Computed values

Crystal & Symmetry & Method & Remark & ΔH$_{mix}$ relative to Ba$_{2}$CrNbO$_{6}$ (Fm-3m) and Ba$_{2}$CrNbS$_{6}$ (Fm-3m) [meV per atom] \\
\hline
Ba2CrNbSO5 & I4mm & DFT-HSE06 & not the ground state; doubtful: the cell and its end members may not have kept one structure & 140.9 \\
Ba2CrNbS5O & I4mm & DFT-PBEsol & not the ground state; doubtful: the cell and its end members may not have kept one structure & 33.60 \\